DFT results

With PBE+D3(BJ), we obtain for a 2D sheet of ZrSSe (P3m1, no. 156) (4-layer slab) a cleavage energy of 0.4 J/m².
Calculations on neutral interstitial Y (Y(i)) in ScYSiO5 (C2, no. 5) (calculated in a cell of 32 atoms) with r2SCAN+rVV10 yield a net spin moment of the cell of 1 μB and a largest spin moment on one atom of 0.377 μB.
Calculations on a neutral Se monovacancy (VSe) in GaInSSe (P-6m2, no. 187) (calculated in a cell of 32 atoms) with hybrid DFT (HSE06) yield a calculated widest gap near the Fermi level of 1.097 eV and a calculated gap between filled and empty levels of 1.097 eV.
Calculations on a (110)-oriented surface of ZnCu4 (I4/m, no. 87) (12.3 Å thick layer) with DFT (PBE) yield a density of states within about 0.2 eV of the Fermi level of 0.317 states/eV per atom.
With DFT (r2SCAN), we obtain for a 2D sheet of TiHf2Se6 (C2/m, no. 12) (1 monolayer) an ionization energy of 5.6 eV.
Calculations on NbTaAlYO8 (P2, no. 3) with DFT (PBE) (remark: doubtful: the cell and its end members may not have kept one structure) yield an energy of mixing from Y2TaNbO8 and Al2TaNbO8 in the P2 structure of 64.57 meV/atom.
With DFT (PBE), we obtain for a neutral As-on-In antisite (site 1 of 2) in In3GaP2As2 (Amm2) (32-atom cell) a net spin moment of the cell of 0.000 μB and a largest spin moment on one atom of 0.000 μB.
Calculations on Sc5AlN6 (P2/m) with PBEsol0 yield a calculated widest gap near the Fermi level of 1.806 eV and a calculated gap between filled and empty levels of 1.806 eV.
Calculations on a (110)-oriented surface of CoMnBe2 (Fm-3m, no. 225) (5.6 Å thick layer) with DFT (PBE) yield a density of states within about 0.2 eV of the Fermi level of 0.673 states/eV per atom, a spin polarisation near the Fermi level of -22.28 % and a largest spin moment on one atom of 3.081 μB.
Calculations on a neutral Co vacancy in CoNiSi4 (P4/mmm) (24-atom cell, from the pure elements) with DFT (PBEsol) yield a formation energy of 3.3 eV.
Calculations on In2VMn3B4 (Cm, no. 8) with DFT-LDA yield a magnetic moment of 0.1 μB per atom.
With DFT (PBE), we obtain for HfTi3O8 (P3m1) a volume of 26 Å³ per atom.